Simulation summary

Formula, Space group, System, Theory, Remark, Result
wurtzite-derived MoN4Zn3, -, -, HSE06, -, computed energy gap 3.40 eV
Sr3Te4Zn, P-42_1c, -, HSE06, -, formation energy -1.47 eV per atom
N2ScTeZr2, P6_3/mmc, -, r2SCAN, -, net spin moment 0.00 μB/atom
Pd12Ag6Tl, R-3, -, r2SCAN, -, K0 149 GPa
GaVO4 (gallium vanadate), P-1, (010)-oriented surface, r2SCAN, -, surface energy per unit area 0.70 J/m²
Cu47Ge6Pd, P1, -, r2SCAN, -, atomic volume 12.0 Å3/atom
Si3Ta4V, I4/mcm, -, PBEsol, -, K0 225 GPa
Fe2MoO12W2, P-1, -, r2SCAN+U, -, Li insertion capacity 35 mAh/g
LaMnO6Sb, P312, -, r2SCAN+U, -, modulus of elasticity in shear 61 GPa; elastic modulus 161 GPa
BaN2Ti, P2_1/c, -, r2SCAN+rVV10, -, formation energy -1.56 eV per atom
(001)-oriented As8Hf2LiO32Sc5 surface, I-42m, -, r2SCAN, -, surface energy per unit area 1.66 J/m²
Cs2K2Mg3F10, I4/mmm, -, r2SCAN+rVV10, -, crystal density 4.05 g/cm^3; decomposition energy (negative if stable) 51 meV per atom; energy of cohesion 4.52 eV per atom
(210)-oriented BaHfO6SnSr surface, F-43m, -, r2SCAN, may be polar, surface energy per unit area 1.62 J/m²
Ga2KNaO12Ti4, C2/c, -, r2SCAN+rVV10, -, formation energy -2.86 eV per atom
BCTi2, Pmma, neutral carbon vacancy defect (v_C), r2SCAN, -, vacancy formation energy of the most electronegative element 1.01 eV; ΔM_tot per vacancy 0.00 μB
Al2Li2N2O2Sr, P4_2/m, -, r2SCAN+rVV10, -, modulus of elasticity in shear 79 GPa; elastic modulus 194 GPa
Hf3NZn2, Fd-3m, -, r2SCAN, -, crystal density 10.74 g/cm^3; decomposition energy (negative if stable) 308 meV per atom; energy of cohesion 5.03 eV per atom; DOS(EF) 0.69 per eV per atom
(120)-oriented Ag2LiS4Sb surface, Pmn2_1, -, r2SCAN+rVV10, perhaps lowered by a distortion, surface energy per unit area 0.33 J/m²
Lu2S3, R-3c, -, G0W0 from r2SCAN, -, minimum direct G0W0 band gap (r2SCAN starting point) 4.43 eV; difference between the direct and fundamental band gaps (G0W0 from r2SCAN) 0.36 eV
BrMg4SbTe2, I-42m, -, r2SCAN+rVV10, -, computed energy gap 2.07 eV
CaCeSc4Nb6O24, P-1, -, r2SCAN, -, formation energy -3.31 eV per atom
Mn2Si3Ti3, P6_3/mcm, -, r2SCAN, -, net spin moment 0.42 μB/atom
N16O9WZr15, R3, -, r2SCAN, -, K0 180 GPa
Ga3LaTe6, C2/c, -, r2SCAN+rVV10, -, K0 29 GPa